Simulation summary

Q: What does r2SCAN meta-GGA give for the (10-10) surface plane of Cu2SiO3 (space group P6_3/mmc)?
A: The surface energy is 0.60 J/m².

Q: What does r²SCAN+U+rVV10 give for the (101) surface of MnSbS2Br (space group C2/m)?
A: The surface energy is 0.35 J/m².

Task: estimate the r2SCAN meta-GGA result for the (21-31) surface plane of PtLu2Si3 (space group P6/mmm).
Answer: surface energy 1.51 J/m²

Task: estimate the r2SCAN meta-GGA result for the (112) surface plane of W2Rb3Si2N8 (space group P-4m2).
Answer: surface energy 1.03 J/m²

Q: What does r2SCAN meta-GGA give for the (100) surface plane of Ti3BaO7 (space group C2/m)?
A: The surface energy is 0.84 J/m².

Q: What does r2SCAN meta-GGA give for the (510) surface plane of ordered In0.2Al0.8P (space group Cmc2_1)?
A: The surface energy is 0.86 J/m².

Task: estimate the r²SCAN+rVV10 result for the (101) surface of Hf3TiGe7TcF32 (space group P1).
Answer: surface energy 0.28 J/m²

Task: estimate the r2SCAN meta-GGA result for the (103) surface of ScAsS3 (space group Pnma).
Answer: surface energy 0.12 J/m²

Task: estimate the r2SCAN meta-GGA result for the (01-12) surface plane of LaAlC3N6 (space group R3c).
Answer: surface energy 0.41 J/m²

Task: estimate the r²SCAN+rVV10 result for the (100) surface plane of V2Pt2K2OS7 (space group Pmn2_1).
Answer: surface energy 0.21 J/m²

Q: What does r2SCAN meta-GGA give for the (110) surface of Ba2LuBO2N2 (space group P4/mmm)?
A: The surface energy is 0.87 J/m².

Q: What does r²SCAN+U+rVV10 give for the (01-12) surface plane of RbFeCO6Se (space group R3)?
A: The surface energy is 0.42 J/m².

Q: What does r2SCAN meta-GGA give for the (110) surface plane of Hf15PdO32 (space group C2)?
A: The surface energy is 1.59 J/m².

Task: estimate the r2SCAN meta-GGA result for the (331) surface plane of FeCo2Si (space group F-43m).
Answer: surface energy 2.28 J/m²

Q: What does r2SCAN meta-GGA give for the (011) surface of ScGa2 (space group Imma)?
A: The surface energy is 1.16 J/m².

Task: estimate the r2SCAN meta-GGA result for the (210) surface plane of HfMnN2 (space group Pna2_1).
Answer: surface energy 1.78 J/m²

Task: estimate the r2SCAN meta-GGA result for the (102) surface plane of Ca4Li2SiTe3 (space group Pmmn).
Answer: surface energy 0.49 J/m²

Task: estimate the r2SCAN meta-GGA result for the (01-15) surface of Sc2CuAl3 (space group R-3m).
Answer: surface energy 1.62 J/m²

Task: estimate the r2SCAN meta-GGA result for the (110) surface plane of AlMgYGeO6 (space group C2) (remark: may be polar).
Answer: surface energy 1.23 J/m²

Task: estimate the r2SCAN meta-GGA result for the (113) surface plane of Al20Zn7Mo9 (space group Fmmm).
Answer: surface energy 1.97 J/m²

Task: estimate the r2SCAN meta-GGA result for the (101) surface plane of SnLa (space group Cmcm).
Answer: surface energy 0.76 J/m²

Q: What does r2SCAN meta-GGA give for the (001) surface of Cs2BaSrH6 (space group P21/c)?
A: The surface energy is 0.26 J/m².

Task: estimate the r²SCAN+rVV10 result for the (11-20) surface plane of ordered Ga0.5Al0.5GeSe (space group R3m).
Answer: surface energy 0.92 J/m²

Q: What does r²SCAN+U give for the (111) surface plane of AlScNiO4 (space group P4_122)?
A: The surface energy is 1.85 J/m².

Task: estimate the r2SCAN meta-GGA result for the (110) surface plane of Zr4Sr23GeO32 (space group Cm) (remark: may be polar).
Answer: surface energy 0.66 J/m²

Q: What does r2SCAN meta-GGA give for the (01-12) surface plane of Zn17YCa (space group R3m)?
A: The surface energy is 1.20 J/m².

Task: estimate the DFT (PBEsol) result for the (100) surface plane of PdCaGe3 (space group Pm-3n).
Answer: surface energy 0.77 J/m²

Task: estimate the r²SCAN+rVV10 result for the (010) surface plane of RhPr3Te4 (space group Cc).
Answer: surface energy 0.89 J/m²

Task: estimate the r²SCAN+rVV10 result for the (001) surface of Sc3In3Se4S2 (space group Cmcm).
Answer: surface energy 0.25 J/m²

Q: What does r2SCAN meta-GGA give for the (0001) surface of TbNi4B (space group P6/mmm) (no spin)?
A: The surface energy is 2.04 J/m².

Task: estimate the r²SCAN+rVV10 result for the (110) surface plane of Th3C4Sb (space group I-42m).
Answer: surface energy 0.81 J/m²

Task: estimate the r2SCAN meta-GGA result for the (12-2) surface plane of BeHfMg15Si15As24P8 (space group P1).
Answer: surface energy 0.78 J/m²